Calculated properties

amorphous HfO2 with 6.7 OH per nm², reaction Hf(NEtMe)4 → HfC12H32N4(H)* (in which the surface's O-H bond parts, with what it took from the surface in brackets; Hf(NEtMe)4 = tetrakis(ethylmethylamido)hafnium) at a full inhibitor layer of bis(dimethylamino)dimethylsilane (bound by SiMe2(NMe2)2 + H* → SiC4H12N* + C2H7N; 1.7 per nm²), less one molecule per cell,, 1.19 nm² cell, gas at 10 Pa by transition-state theory on r²SCAN+rVV10 (remark: not checked against measurements; a product has no bond to the surface, and might desorb; crowded by its periodic images; one patch of a glass that a learned potential made; the product can fall back, so it assumes a further step that takes 1 s; with estimated vibrations) -> log10 of the net turnover frequency in s⁻¹ at 150 °C, neglecting competing reactions -2.3, log10 of the net turnover frequency in s⁻¹ at 250 °C, neglecting competing reactions -5.0, log10 of the net turnover frequency in s⁻¹ at 350 °C, neglecting competing reactions -7.1
bare W(110), H2 adsorbed on a full inhibitor layer of N,N-dimethylaniline (bound by PhNMe2 → C8H10N* + ½ H2; 2.0 per nm²), 1.48 nm² cell by RPBE//r²SCAN+rVV10 (remark: r2SCAN+rVV10 missed its lab check on layers' densities and losses) -> E_ads of the molecule (negative = bound) 0.06 eV
amorphous SiO2 with 4.1 OH/nm², reaction [C10H22Si]H* + RuO4 → [C10H22Si]ORuO2(OH)* at a full inhibitor layer of (dimethylamino)dimethyl(octyl)silane (bound by SiMe2(nOct)(NMe2) + H* → SiC10H23* + C2H7N; 2.8 per nm²), 10 Pa gas pressure, 1.45 nm² cell by transition-state theory on optB88-vdW//r²SCAN+rVV10 (remark: not checked against measurements; one patch of a glass that a learned potential made; the reference layer relaxed to a lower form; the slab has a lower form; with estimated vibrations) -> Arrhenius activation energy at 250 °C, relative to the adsorbed state 0.97 eV, log10 k_fwd (k_fwd in s⁻¹, adsorbed reactant) at 250 °C 3.1, log k_b (base 10, backward reaction, s⁻¹) at 250 °C -0.3, log10 γ (γ = reaction probability per collision) at 250 °C -7.1
bare Ru(0001), H2 adsorbed on a full inhibitor layer of 2,2,6,6-tetramethyl-3,5-heptanedione (enol) (bound by Hthd → C11H19O2* + ½ H2; 1.9 per nm²), 1.57 nm² cell, gas at 10 Pa by transition-state theory on rev-vdW-DF2//r²SCAN+rVV10 (remark: r2SCAN+rVV10 missed its lab check on layers' densities and losses) -> log10 of the equilibrium fractional coverage by the intact molecule at 250 °C, ignoring reactions -6.0